[PBEsol] SrSi2 [P4332], (001) surface, 6.5 Å film: work function = 3.44 eV
[PBEsol] (010)-oriented MoW2Nb surface [No. 35], 9.0 Å slab: mean distance to the nearest neighbour = 2.692 Å, distance between the film's outermost nuclei = 6.806 Å, shortest distance between two atoms = 2.655 Å
[PBEsol] AgCuCl2 [P3m1], (11-20) surface, 3.9 Å film (remark: doubtful: it includes the strain energy of another functional's geometry): surface energy = 0.09 J/m²
[rSCAN] tetragonal ZrO2, neutral oxygen vacancy, O-rich environment, 24 atoms per supercell (remark: doubtful: it includes the strain energy of another functional's geometry): formation energy = 6.38 eV
[PBEsol] VZr2N3 [No. 164] (remark: doubtful): formation energy = -1.65 eV per atom
[PBE] Co4Ir [No. 12]: density of states within about 0.2 eV of the Fermi level = 1.435 states/eV per atom, spin polarisation near the Fermi level = -38.68 %, largest spin moment on one atom = 1.650 μB
[HSE06@PBE] α-cristobalite SiO2 [P43212]: calculated band gap = 7.26 eV; vs experiment: SiO2 (amorphous): band gap 8.9 eV (approximate)
[PBEsol] GeSi2N4 [No. 122]: volume = 10.1 Å³ per atom
[PET-OMat-S (machine-learned potential)] (10-10)-oriented Sc2YN3 surface [No. 164], 11.2 Å slab: surface energy = 2.64 J/m²
[PBE] InAl5As6 [P-3m1]: lattice constant a = 3.816 Å, lattice constant c = 18.59 Å
[MACE-MPA-0 (machine-learned potential)] (001)-oriented FeB-type MnB surface, 8.1 Å slab: surface energy = 3.00 J/m²
[PBEsol] InAlSc2O6 [No. 146]: volume = 11.0 Å³ per atom
[PET-OMat-S (machine-learned potential)] (11-20)-oriented GaN surface [No. 166], 6.3 Å slab: surface energy = 1.40 J/m²
[MACE-MPA-0 (machine-learned potential)] HfGeSi2N4O2 [No. 1]: formation energy = -1.51 eV per atom
[optB88-vdW] TiMoSi2 [P21/m], (010) surface, 9.9 Å film: density of states within about 0.2 eV of the Fermi level = 0.679 states/eV per atom
[PBEsol] (010)-oriented ordered In0.75Ga0.25N surface [No. 8], 3.4 Å slab: mean distance to the nearest neighbour = 1.944 Å, distance between the film's outermost nuclei = 2.746 Å, shortest distance between two atoms = 1.832 Å
[PBEsol] (110)-oriented AlGaAu surface [No. 99], 6.5 Å slab (remark: doubtful): work function = 4.61 eV
[LDA] (110)-oriented zincblende CuCl surface, 5.6 Å slab: ionization energy = 5.63 eV
[PBE] TiMnI6 [No. 146], two-dimensional crystal, 2L: largest spin moment on one atom = 4.690 μB
[LDA] Ga2In2Se3Te [No. 156], tellurium-site antimony, substituted fraction x = 1/4: calculated gap between filled and empty levels = 0.000 eV
[LDA] (110)-oriented MnCrTe2 surface [No. 123], 8.6 Å slab: work function = 4.33 eV
[HSE06] 6H-CdI2 [No. 156], two-dimensional crystal, 2L: electron affinity = 3.62 eV
[PBEsol] MnTe [No. 194], manganese-site nickel, substituted fraction x = 1/18: lattice constant a = 3.999 Å, lattice constant c = 6.152 Å, mean distance from the doped site to its 8 nearest neighbours = 2.769 Å, change in volume per atom = -1.631 %
[HSE06] MnPbCl2I2 [No. 10], two-dimensional crystal, 2L (remark: doubtful: the step to a band edge, which was taken from another method's bands, may not hold here): calculated band gap = 3.51 eV